Calculated properties

Crystal  Case  Functional  Remark  Result
double perovskite Ba2HoTaO6  (110) facet, slab thickness = 5.9 Å  PBEsol  -  ionization energy 4.39 eV
B27-TiB  (110) facet, slab thickness = 8.1 Å  HSE06  doubtful: it includes the strain energy of another functional's geometry  E_surf 3.43 J/m^2